Compound, Case, Theory, Remark, "Isotropic part of the C-13 hyperfine tensor on the atom with the most spin, charge state +1 [MHz]"
C_Si defect near the SiO2/4H-SiC(11-20) interface after nitridation of the SiO2, "depth 2.3 Å on the 4H-SiC side of interface 1, 3C+1N coordination", HSE, one site in one model; this method missed its lab check, 87.4